| crystal | space group | theory | energy of mixing ΔE_mix (reference states: CrSn2 and CrGe2, both in space group I4/mmm) [meV per atom] |
|---|---|---|---|
| CrSnGe | I4mm, tetragonal | RPA@r2SCAN | 17.18 |